DFT (PBEsol) predicts that TiPtS3Se [P3m1, #156] has a magnetic moment of 0.06 μB per atom. HSE12 predicts that BaSrAl4S4Se4 [C222, #21] (under 4 GPa pressure) (remark: without LO-TO splitting) has a highest zone-center phonon of 513 cm⁻¹. HSE06 hybrid DFT gives Zn2GeO4 [Imma, #74] a density of 6.058 g/cm³, a mean distance to the nearest neighbour of 1.922 Å, a lattice constant a of 5.874 Å, a lattice constant b of 5.878 Å, a lattice constant c of 8.491 Å and a mean distance from the Ge site to its 6 nearest neighbours of 1.921 Å. Measurements on Zn2GeO4 (R-3) find a density of 4.823 g/cm³. MACE-MPA-0 (machine-learned potential) predicts that CdLa2SiO6 [R-3] (remark: without LO-TO splitting) has a highest zone-center phonon of 664 cm⁻¹. HSEsol predicts that BeO [P42/mnm] has a calculated smallest direct gap of 8.979 eV. In the lab, BeO (P63mc) shows a band gap of 10.6 eV. r²SCAN+D3(BJ) predicts that ordered SnS1.5Se0.5 [P-1, #2] ((100) plane strained biaxially by +1.6%, remaining dimensions unchanged) has an energy relative to the unstrained cell of 5.910 meV/atom and a mean in-plane stress, positive in tension of 2.356 GPa. DFT (PBEsol) predicts that GaAl3Sb3As [Pmm2] (+1.5% biaxial strain in the (100) plane) has a volume of 28.0 Å³ per atom. sX-LDA predicts that HfSnO4 [Cmmm, #65] (under 5 GPa pressure) has a calculated band gap of 4.47 eV. PET-OMAD-S (machine-learned potential) predicts that YCuSe2 [C2/m, #12] has a bulk modulus of 54 GPa. HSE06 hybrid DFT predicts that MgSc2O [R-3m, #166] (remark: without LO-TO splitting) has a highest zone-center phonon of 420 cm⁻¹. r2SCAN meta-GGA gives Cd2B [P-3m1, #164] a calculated band gap of 0.00 eV. PET-MAD-S 1.6 (machine-learned potential) gives CaAs3 [C2/m, #12] a lowest optical phonon at the zone centre (negative if imaginary) of 42.75 cm⁻¹. PBEsol+SOC gives Fe3Co4Ge2 [P-3m1, #164] a density of states within about 0.2 eV of the Fermi level of 0.680 states/eV per atom, a largest spin moment on one atom of 2.752 μB and a largest orbital moment on one atom, in size of 0.053 μB. DFT (PBEsol) predicts that Hg2CdSeTe2 [Cm, #8] has a volume of 32.4 Å³ per atom. DFT (PBEsol) gives BaSrCdF6 [Imm2, #44] (remark: doubtful) a hole mass (harmonic mean over directions) of 4.251 m_e. MACE-MPA-0 (machine-learned potential) predicts that MgScAu2Si2 [P-6m2, #187] has a lowest optical phonon at the zone centre (negative if imaginary) of 68.69 cm⁻¹.